SrCaNiZn (space group R3m) was studied in hybrid DFT (HSE06), where its calculated band gap Eg equals 0.0 eV.

Manganese incorporated on the nickel sublattice (site 2 of 7) in PtNi7Ge5Si3 (space group Pm, no. 6) (1 out of 14) was studied in vdW-DF2, where its electronic DOS in a window of about ±0.4 eV centered on the Fermi energy equals 0.354 states/eV per atom, its electron spin polarization in an energy window around EF equals -10.36 %, its total spin moment ms of the cell equals 1.641 Bohr magnetons and its largest on-site spin moment equals 1.906 Bohr magnetons.

Within hybrid DFT (HSE06), a neutral titanium vacancy in Ti6Ru7Al16 (space group Fm-3m, no. 225) (29-atom cell, chemical potentials of the pure elements) (remark: doubtful: it includes the strain energy of another functional's geometry) is found to have a defect formation enthalpy ΔHf of 1.3 eV.

MoSi2-type Au2Al(1 0 0) (10.0 Å thin film) was studied in HISS (remark: doubtful: it includes the strain energy of another functional's geometry), where its surface energy equals 1.3 J m-2.